La2Rh3PtGe4 (P-4m2) | r2SCAN | occupation n_5d per Pt atom 8.9 | normalized first moment of the occupied Pt 5d projected density of states about EF -3.96 eV | occupation n_4s per Ge atom 1.4 | normalized first moment of the occupied Ge 4s projected density of states about EF -9.10 eV | occupation n_4p per Ge atom 2.7 | normalized first moment of the occupied Ge 4p projected density of states about EF -3.48 eV
MoMnIrGe (F4̄3m) | r2SCAN | ωp 2.84 eV | square root of the mean-square Fermi velocity 3.69 ×10⁵ m/s | product of resistivity and mean free path 24.8 ×10⁻¹⁶ Ω m² | degree of transport spin polarisation 49 %
Ca₂ZnIn₃ (Pmm2) | r2SCAN | Vzz(Zn) 7.06 ×10²¹ V/m² | EFG asymmetry parameter η at the Zn site 0.08 | size of the Zn NMR quadrupolar coupling CQ 20.8 MHz | highest pure quadrupole resonance frequency of zinc 6.24 MHz
BaSrMgSbP (Cmc2₁) | GW (G0W0 from r2SCAN) | calculated bandgap energy 1.56 eV
GeTaF₇ (P2₁/m) | r2SCAN+rVV10 shifted to the HSE06 gap | n(0) 1.69 | high-frequency relative permittivity 2.84 | refractive index n (λ = 589 nm) 1.71 | static electronic birefringence 0.042 | birefringence at 589 nm 0.045 | Abbe number 43
LaZn₂Al₆ (P4/mmm) | r2SCAN | stiffness matrix element C11 145 GPa | stiffness matrix element C12 44.0 GPa | stiffness matrix element C13 53.9 GPa | stiffness matrix element C33 148 GPa | stiffness matrix element C44 5.0 GPa | stiffness matrix element C66 23.8 GPa
TlMnSbCl₆ (P312) | HSE06 | calculated bandgap energy 3.81 eV
rock-salt scandium antimonide (Fm3̄m) | HSE06 | calculated Eg (with SOC) 0.00 eV